{"compound": "hydroxylated low-cristobalite SiO2(101) with 4.9 non-geminal silanols per nm²", "system": "etch step (*O)2(*S)SiF + HF(g) + NH3(g) → (*O)(*S)SiF2 + *OH + NH3(g) (HF breaking the Si-O back bond, with NH3 as the proton's relay; S in place of one of the site's O neighbours), 1.63 nm² cell", "method": "ωB97M-V//r2SCAN+rVV10 with a CCSD(T) cluster correction", "remark": "r2SCAN+rVV10 missed its lab check on barriers; a better way to the gas may need less; a higher saddle may lie on the way; the saddle covers only a later part of the step", "overall barrier (largest rise from any state to a later one, desorption included) [eV]": 1.54}